Simulation summary

With r2SCAN+rVV10, we obtain for C14H10Cl4Fe2N8 (P21/c) an effective mass of electrons in the layer plane of 16 m_e, an electron density-of-states effective mass of 10 m_e, a CB effective density of states at 300 K of 8.5e+20 cm^-3, a splitting between the lowest CB and the next like-spin CB of 0.00 eV, an effective mass (holes) of 25 m_e and an in-plane hole mass of 17 m_e.
Calculations on monoclinic Eu2P3O10 (Cm) with r²SCAN yield an E_f of -2.9 eV/atom.
Calculations on orthorhombic InNi2Ca2 (Immm) with r²SCAN yield a 3d-projected local density of states at the Fermi level per eV per calcium atom of 0.35, a 3d-projected local density of states at the Fermi level per eV per nickel atom of 0.64, a 5s-projected local density of states at the Fermi level per eV per indium atom of 0.043 and a 5p-projected local density of states at the Fermi level per eV per indium atom of 1.01.
Calculations on C16H15NO5S (P-1) with r2SCAN+rVV10 yield an electron effective mass of 42.00 m_e.